amorphous InGaZnO4, O atom (bonded to 1 In, 2 Ga and 1 Zn; to 1 In and 2 Ga without the defect; 3.91 Å from the defect) at an O vacancy holding one H (charge +1; as H on metal; the missing O was bonded to 1 Ga and 2 Zn; nearest metals Ga at 1.7 Å, Zn at 2.2 Å, Zn at 2.3 Å, Ga at 3.2 Å and Ga at 3.4 Å)
functional: DFT-r2SCAN
remark: not checked against measurements; a learned potential made the glass; without the cell's charged background, about 0.2 eV higher per unit of positive charge; with the core hole its sign may differ
initial-state ΔBE(O 1s) vs. the O mean in the defect-free film: 0.26 eV
initial-state ΔBE(O 1s) vs. the same atom without the defect: 0.41 eV

polar orthorhombic (Pca21) ZrO2 with Ba on 3.12% of the cation sites and compensating vacancies on 1.56% of the O sites, (111) film at +3% biaxial strain, one quasi-random Zr31BaO63 cell
functional: r2SCAN+rVV10
mean net Bader charge of Ba: 1.54 e
mean net Bader charge of Zr: 2.68 e
mean net Bader charge of O: -1.35 e